Computed values

Q: What does r²SCAN, for the best-conducting or the mean polarisation give for C15b Ni4MgY (remark: above a zero of ε1 at 0.42 eV that is too damped to count)?
A: The energy of the lowest plasmon for the best-conducting or the mean polarisation is 8.68 eV.

Task: estimate the r²SCAN, for the best-conducting or the mean polarisation result for Y2NiGe6 (space group Cmce) (wavelength: 633, thickness: 10) (remark: above a zero of ε1 at 0.71 eV that is too damped to count).
Answer: energy of the lowest plasmon for the best-conducting or the mean polarisation 16.35 eV

Task: estimate the r²SCAN, for the best-conducting or the mean polarisation result for SnAl3Ca2 (space group R-3m).
Answer: energy of the lowest plasmon for the best-conducting or the mean polarisation 13.15 eV

Task: estimate the r²SCAN+rVV10, for the best-conducting or the mean polarisation result for NiAuBi2 (space group P-3m1).
Answer: energy of the lowest plasmon for the best-conducting or the mean polarisation 14.03 eV